DFT results

- GaAl3As4 [Cm], (010) surface, 6.0 Å film: LDA electron affinity 4.73 eV
- MnFe2Co2 [Immm], (001) surface, 18.4 Å film: PBEsol (remark: doubtful) mean distance to the nearest neighbour 2.412 Å, distance between the film's outermost nuclei 17.05 Å, shortest distance between two atoms 2.371 Å
- HfZrN2 [Pmma]: MACE-MPA-0 (machine-learned potential) bulk modulus 250 GPa
- BiTe [P-3m1], neutral C interstitial, 36-atom cell, Bi-rich: PBE+D3(BJ) formation energy 4.80 eV
- Sr6SnPbO2 [Fm-3m]: PBE density 5.233 g/cm³, mean distance to the nearest neighbour 2.813 Å, lattice constant a 10.39 Å, mean distance from Pb to its 12 nearest neighbours 3.673 Å, mean distance from Sn to its 12 nearest neighbours 3.673 Å
- MgInAl2Si2 [Pmn21]: PBE+D2 density of states within about 0.4 eV of the Fermi level 0.334 states/eV per atom
- Cu3Pt [Pm-3m], (111) surface, 8.5 Å film: PBEsol mean distance to the nearest neighbour 2.560 Å, distance between the film's outermost nuclei 6.331 Å, shortest distance between two atoms 2.543 Å
- Cd2P3I(001) surface [C2/c], 14.7 Å slab: PBE (remark: doubtful: it includes the strain energy of another functional's geometry) surface energy 0.59 J/m²
- ordered Sc0.25In0.25Al0.125Ga0.375N [C2/m]: PBEsol density 6.595 g/cm³, mean distance to the nearest neighbour 2.137 Å, lattice constant a 10.66 Å, lattice constant b 6.250 Å, lattice constant c 6.168 Å, β of the conventional cell 125.1 °
- BeTiB [P-6m2], neutral point defect V_Ti, supercell of 24 atoms: LDA density of states within about 0.4 eV of the Fermi level 0.493 states/eV per atom
- WNbSeSTe2 [P3m1]: rVV10 volume 24.0 Å³ per atom
- MoSeTe [P2_1/m], freestanding sheet, 2-layer slab: LDA density of states within about 0.2 eV of the Fermi level 0.353 states/eV per atom
- Bi3Te2Se [P3m1], neutral Bi vacancy (site 4 of 6), 36-atom cell: PBE+D3(BJ) mean outward shift of the defect site's first shell of neighbours -0.033 Å, largest shift of a host atom 0.218 Å
- AlPO4 (aluminum phosphate) [P2_1], (001) slab, 9.0 Å slab: PBE ionization energy 7.78 eV
- SnPtS2Se2 [P3m1]: PBE+D3(BJ) theoretical gap between filled and empty levels 0.066 eV
- WMo2S6 [Cm]: HSE06@PBE theoretical band gap 1.30 eV
- Mg2HgZn3O6 [C2]: MACE-MPA-0+D3(BJ) (machine-learned potential) transverse speed of sound in a polycrystal 2.379 km/s, elastic Debye temperature 341.0 K
- L11 CoPt [R-3m], (10-10) surface, 4.6 Å film: PBEsol mean distance to the nearest neighbour 2.444 Å, distance between the film's outermost nuclei 3.410 Å, shortest distance between two atoms 2.388 Å
- zinc-blende SiGe [F-43m]: r²SCAN (remark: doubtful: it includes the strain energy of another functional's geometry) formation energy 0.03 eV per atom
- HfZr3O8 [I-42m], N substituting for O (next to 1 Hf and 1 Zr), 1 in 16: PBE lattice constant a 5.146 Å, lattice constant c 10.46 Å, mean distance from the doped site to its 2 nearest neighbours 2.081 Å, change in volume per atom 0.625 %
- ordered CdS0.5Se0.5 [P3m1], point defect Ag_Cd (site 2 of 6), doped with 16.7% silver: r²SCAN lattice constant a 4.201 Å, lattice constant c 20.94 Å, mean distance from the doped site to its 4 nearest neighbours 2.596 Å, change in volume per atom -1.784 %
- KLaC2O6 [Cm]: PBEsol hole mass (harmonic mean over directions) 2.916 m_e, shear modulus (Hill average) 19.92 GPa, Young's modulus (Hill average) 50.69 GPa, Poisson's ratio (Hill average) 0.272, longitudinal speed of sound in a polycrystal 4.145 km/s
- Zn2PI [P3m1], (11-20) surface, 8.1 Å film: PBE theoretical smallest direct gap 1.946 eV
- ordered AlAs0.25Sb0.75 [Cm]: SevenNet-0 (machine-learned potential) lowest optical phonon at the zone centre (negative if imaginary) 57.12 cm⁻¹
- CaBe2CS [P3m1], (11-20) surface, 5.1 Å film: PBEsol electron affinity 2.15 eV
- orthorhombic SiS2 [Ibam], As substituting for S, 1 in 24: PBE+D3(BJ) lattice constant a 5.294 Å, lattice constant b 9.708 Å, lattice constant c 5.536 Å, mean distance from the doped site to its 2 nearest neighbours 2.355 Å, change in volume per atom 0.172 %
- PtNi4(100) surface [C2/m], 10.8 Å slab: PBEsol work function 4.94 eV
- VC, (001) film, about 8 Å thick, with W for the outermost V: PBEsol density of states within about 0.2 eV of the Fermi level 0.552 states/eV per atom
- Sn6SiGeO16 [Immm]: rigid-ion Morse (force field) shear modulus (Hill average) 125.3 GPa, Young's modulus (Hill average) 318.4 GPa, highest zone-centre vibration of the computed cell 899.5 cm⁻¹, energy of mixing from Sn3GeO8 and Sn3SiO8 in the Cmmm structure 1.159 meV/atom
- WPb2(0001) surface [P6_222], 10.1 Å slab: PBE theoretical band gap 0.00 eV
- ordered Si0.5Sn0.125Ge0.375 [P-43m]: PET-OMat-S (machine-learned potential) shear modulus (Hill average) 45.85 GPa, Young's modulus (Hill average) 111.8 GPa, energy of mixing from SiSn and SiGe in the F-43m structure 26.44 meV/atom, Poisson's ratio (Hill average) 0.219, Vickers hardness (empirical estimate) 6.924 GPa, longitudinal speed of sound in a polycrystal 5.655 km/s
- GaAlGeO5 [Pc]: r²SCAN formation energy -2.35 eV per atom